Simulation summary

| Compound | Space group | Method | Result |
|---|---|---|---|
| Ca3NbN3 | Cmcm | DFT (r2SCAN) | rms displacement at 298 K (N, a) 0.083 Å; rms displacement at 298 K (N, b) 0.092 Å; rms displacement at 298 K (N, c) 0.099 Å |
| BaP3 | C2/m | DFT (r2SCAN) | rms displacement at 298 K (Ba, a) 0.094 Å; rms displacement at 298 K (Ba, b) 0.116 Å; rms displacement at 298 K (Ba, c) 0.109 Å; rms displacement at 298 K (P, a) 0.100 Å; rms displacement at 298 K (P, b) 0.096 Å; rms displacement at 298 K (P, c) 0.109 Å |
| CuIn3Sb2Te2 | P-4m2 | r2SCAN+rVV10 | rms displacement at 298 K (Te, c) 0.111 Å; rms displacement at 298 K (Te, perpendicular to c) 0.109 Å |
| HfCoAs | Pnma | DFT (r2SCAN) | rms displacement at 298 K (As, a) 0.060 Å; rms displacement at 298 K (As, b) 0.058 Å; rms displacement at 298 K (As, c) 0.066 Å |
| InGaTeO6 | P-31c | DFT (r2SCAN) | rms displacement at 298 K (O, c) 0.076 Å; rms displacement at 298 K (O, perpendicular to c) 0.070 Å |
| LiUO2(PO4)·4H2O | P4/n | r2SCAN+rVV10 | rms displacement at 298 K (P, c) 0.118 Å; rms displacement at 298 K (P, perpendicular to c) 0.090 Å; rms displacement at 298 K (O, c) 0.137 Å; rms displacement at 298 K (O, perpendicular to c) 0.139 Å |
| Cu2Ge3O8 | C2/m | DFT (r2SCAN) | rms displacement at 298 K (Cu, a) 0.067 Å; rms displacement at 298 K (Cu, b) 0.066 Å; rms displacement at 298 K (Cu, c) 0.082 Å; rms displacement at 298 K (Ge, a) 0.067 Å; rms displacement at 298 K (Ge, b) 0.053 Å; rms displacement at 298 K (Ge, c) 0.056 Å |
| NaSi2N3 | Cmc21 | DFT (r2SCAN) | rms displacement at 298 K (N, a) 0.064 Å; rms displacement at 298 K (N, b) 0.065 Å; rms displacement at 298 K (N, c) 0.064 Å |
| Ba2SrCaO4 | P2/m | DFT (r2SCAN) | rms displacement at 298 K (Ca, a) 0.099 Å; rms displacement at 298 K (Ca, b) 0.110 Å; rms displacement at 298 K (Ca, c) 0.090 Å; rms displacement at 298 K (O, a) 0.104 Å; rms displacement at 298 K (O, b) 0.105 Å; rms displacement at 298 K (O, c) 0.104 Å |
| BaMo2TeO9 | P21 | DFT (r2SCAN) | rms displacement at 298 K (Ba, a) 0.144 Å; rms displacement at 298 K (Ba, b) 0.108 Å; rms displacement at 298 K (Ba, c) 0.098 Å; rms displacement at 298 K (Mo, a) 0.090 Å; rms displacement at 298 K (Mo, b) 0.085 Å; rms displacement at 298 K (Mo, c) 0.076 Å |
| Ba3CaIrO6 | R-3c | DFT (r2SCAN) | rms displacement at 298 K (O, c) 0.082 Å; rms displacement at 298 K (O, perpendicular to c) 0.090 Å |
| Ca3Ga4O9 | Cmm2 | DFT (r2SCAN) | rms displacement at 298 K (Ca, a) 0.101 Å; rms displacement at 298 K (Ca, b) 0.093 Å; rms displacement at 298 K (Ca, c) 0.085 Å; rms displacement at 298 K (Ga, a) 0.074 Å; rms displacement at 298 K (Ga, b) 0.075 Å; rms displacement at 298 K (Ga, c) 0.073 Å |